DFT results

formula  space group  system  functional  result
CuInSeS  Cc  N on Se's site  r2SCAN with HSE06 band edges  transition level above valence band (0/-1) 0.05 eV; transition level below conduction band (0/-1) 0.95 eV
Ba6SrZr(BO3)6  R-3  lanthanum dopant on a barium site (La_Ba)  HSE  transition level above valence band (+1/0) 4.94 eV; transition level below conduction band (+1/0) 0.94 eV